Formula	Case	Functional	Remark	Energy relative to the polar o-phase (Pca2_1) film [meV per formula unit]
tetragonal (P42/nmc) HfO2 with Y on 12.5% of the cation sites and compensating vacancies on 3.12% of the O sites	clamped to the polar phase's (001) plane at +2% biaxial strain, in its own lowest orientation, one quasi-random Hf28Y4O62 cell	DFT (LDA)	the same calculation in r2SCAN+rVV10 missed its lab check; the tetragonal cell is distorted, and is tetragonal only on average	-3.2